formula; symmetry; functional; formation enthalpy [eV per atom]
In4As2Se3; P3m1, trigonal; r²SCAN+rVV10; -0.5